Computed values

- As + O dissociation channel of the isolated AsO molecule: r2SCAN-D4//ωB97X-D3(BJ) (remark: not checked against measurements) bond dissociation energy (BDE) at 0 K 4.96 eV
- gas-phase dissociation MoCp2H2 → MoCpH2 + Cp: B2GP-PLYP-D3(BJ)//ωB97X-D3(BJ) (remark: not checked against measurements) bond dissociation energy (BDE) at 0 K 5.48 eV